Calculated properties

NaPtGaO4 in Imma was studied in DFT-r2SCAN, where its V/N equals 12 Å3/atom.